We ran PBEsol on Ce2CuRuSi2 (P-4m2) (-1.5% biaxial strain in the (001) plane) and found that its lattice strain perpendicular to the (001) planes is 1.500 %.